Q: What does r2SCAN+D4 give for Y3C (space group P-3m1)?
A: The shear modulus is 31 GPa and the elastic modulus (E) is 78 GPa.

Q: What does r²SCAN give for Mn6Ga2N (space group Fm-3m)?
A: The shear modulus is 68 GPa and the elastic modulus (E) is 158 GPa.

Q: What does r2SCAN+rVV10 give for monoclinic Sc$_4$Te$_5$S (space group C2/m)?
A: The shear modulus is 26 GPa and the elastic modulus (E) is 65 GPa.

Q: What does r²SCAN give for cubic Sc$_3$VO$_6$ (space group Ia-3)?
A: The shear modulus is 86 GPa and the elastic modulus (E) is 223 GPa.